Computed values

When YInSiGeO7 [P1] is calculated with DFT-LDA (remark: doubtful: it includes the strain energy of another functional's geometry), the energy of mixing from YInGe2O7 and YInSi2O7 in the C2 structure is 6.362 meV/atom.